First-principles data

- antifluorite Mg2C(1 1 1), 12.5 Å thick layer: DFT (PBEsol) E_vac − E_CBM 2.28 eV
- hexagonal KTe(11-20) (P6_3/mmc), 5.6 Å thick layer: hybrid DFT (HSE06) E_vac − E_CBM 1.95 eV
- Cd2HgS3 (Cmc21), (010) surface, 7.2 Å film: TM E_vac − E_CBM 4.39 eV
- rhombohedral ordered Mg0.25Hg0.75Se0.25Te0.75(11-20) (R3m), 11.3 Å thick layer: DFT (r2SCAN) E_vac − E_CBM 4.45 eV